Computed values

| Compound | Symmetry | Case | Theory | Remark | Result |
|---|---|---|---|---|---|
| Hf5Ru4Zn | P4/mmm | (101) slab, film thickness 12.6 Å | HSEsol | doubtful | density of states within about 0.2 eV of the Fermi level 0.312 states/eV per atom |
| Ru4CuAl5 | P4/m | - | PBEsol | - | elastic constant C33 337.9 GPa; elastic constant C44 130.3 GPa; Poisson's ratio (Hill average) 0.257; longitudinal speed of sound in a polycrystal 6.786 km/s; transverse speed of sound in a polycrystal 3.879 km/s; elastic Debye temperature 543.7 K |
| Mn2CoSb | F-43m | neutral Co-on-Mn antisite (next to 4 Mn and 4 Sb), 32-atom cell | PBEsol | doubtful | net spin moment of the cell 34.01 μB |
| MgAu2Sn | P4/mmm | Li_Au, 1-in-16 replacement | LDA | - | density of states within about 0.4 eV of the Fermi level 0.347 states/eV per atom |
| HfZrNb2S8 | C2/m | neutral Zr-on-Nb antisite, 24-atom cell | r²SCAN+D3(BJ) | - | mean outward shift of the defect site's first shell of neighbours 0.051 Å; largest shift of a host atom 0.054 Å |
| SrTeSe | Cc | - | PBEsol | - | volume 31.6 Å³/atom |
| Ti2Sn3SSe9 | P1 | Bi substituting for Se (site 6 of 9), 1 in 18 | LDA | doubtful: it includes the strain energy of another functional's geometry | substitution energy 0.44 eV |
| TaNb4CN4 | I4mm | (110) slab, film thickness 6.6 Å | PBEsol | - | density of states within about 0.2 eV of the Fermi level 0.647 states/eV per atom |
| La2MoO6 | I41/acd | Ge_Mo, 1-in-4 replacement | PBEsol | - | net spin moment of the cell 2 μB; largest spin moment on one atom 0.238 μB |
| CsBi2F7 | Cmmm | (100) slab, film thickness 10.9 Å | PBEsol | - | ionization energy 6.60 eV |
| G-phase Ti6Ni7Al16 | - | neutral V_Ti, 29-atom simulation cell, with respect to the elemental phases | LDA | doubtful: it includes the strain energy of another functional's geometry | formation energy 2.72 eV |
| ordered CdS0.2Te0.8 | Cm | Se_Te (site 4 of 4), 1-in-12 replacement | r2SCAN | - | substitution energy -0.36 eV |
| In2AlAs3 | Cm | Cd substituting for Al, 1 in 5 | r2SCAN | - | lattice constant a 7.309 Å; lattice constant b 12.71 Å; lattice constant c 4.235 Å; mean distance from the doped site to its 4 nearest neighbours 2.626 Å; change in volume per atom 1.357 % |
| BaIrSbO6 | P312 | (11-20) slab, film thickness 10.6 Å | HISS | - | surface energy 0.97 J/m2 |
| WSi2C3 | P3m1 | P_C (next to 4 Si), 1-in-12 replacement | r2SCAN | - | density of states within about 0.4 eV of the Fermi level 0.304 states/eV per atom |
| ordered Ge1.5Si1.5N4 | P3 | - | r2SCAN | - | computed widest gap near the Fermi level 3.932 eV; computed gap between filled and empty levels 3.932 eV |
| CsCl-type RhIn | Pm-3m | Ga substituting for In, 1 in 16 | r2SCAN | - | density of states within about 0.4 eV of the Fermi level 0.483 states/eV per atom |
| Sc2PBi | R3m | (11-20) surface, 3.7 Å film | HSE06 | doubtful | electron affinity 3.80 eV |
| MnAlF5 | Cmcm | - | PBEsol+DMFT | - | largest lasting moment of a d shell in the paramagnet 4.924 μB; largest instantaneous moment of a d shell 4.932 μB |
| CrPd2O6 | - | neutral Cr_Pd in a sheet, calculated in a cell of 27 atoms | r2SCAN | - | height between the outermost atoms 1.963 Å; mean outward shift of the defect site's first shell of neighbours -0.076 Å; largest shift of a host atom 0.115 Å |
| Ca2GeS4 | Fddd | (001) slab, film thickness 11.3 Å | r2SCAN | - | computed band gap 2.55 eV |
| FePt4Zn | P4/mmm | (110) surface, 3.9 Å film | PBEsol | - | mean distance to the nearest neighbour 2.560 Å; distance between the film's outermost nuclei 2.358 Å; shortest distance between two atoms 2.511 Å |
| LiBC (lithium borocarbide) | P63/mmc | (11-20) slab, film thickness 8.2 Å | vdW-DF-cx | doubtful: it includes the strain energy of another functional's geometry | surface energy 3.03 J/m2 |
| CsRbBrI | P4/mmm | - | r2SCAN | - | lattice constant a 5.287 Å; lattice constant c 7.328 Å |
| CaWO4 (calcium tungsten oxide) | C2/c | Ta_W, 1-in-4 replacement | LDA+U | - | net spin moment of the cell 1 μB; largest spin moment on one atom 0.122 μB |
| NaIrS2 | P-3m1 | - | vdW-DF3-opt2 | - | mean electron effective mass 0.37 m_e |
| GaBAl6N4As4 | P1 | - | MACE-MPA-0 (machine-learned potential) | doubtful: it relaxed to a cell whose proportions differ from the given one's by over 8% | formation energy -0.59 eV/atom |
| Ca2MgPt7P3 | I-4m2 | neutral V_Pt (site 4 of 4), 26-atom simulation cell, with respect to the elemental phases | optPBE-vdW | doubtful: it includes the strain energy of another functional's geometry | formation energy 1.47 eV |
| KMg2Cd2As3 | R-3m | (11-20) slab, film thickness 11.0 Å | HISS | - | computed band gap 1.50 eV |
| HgSe | - | neutral Hg vacancy in a sheet, 32-atom cell | r2SCAN | - | electron affinity 4.01 eV |
| MnAuO3 | P21/m | (100) surface, 8.9 Å film | HISS | not the ground state; doubtful: it includes the strain energy of another functional's geometry | surface energy 1.63 J/m2 |
| In4GaAl2P7 | Imm2 | Se_P (site 3 of 7), 1-in-14 replacement | r²SCAN+D4 | - | computed widest gap near the Fermi level 1.467 eV; computed gap between filled and empty levels 0.000 eV |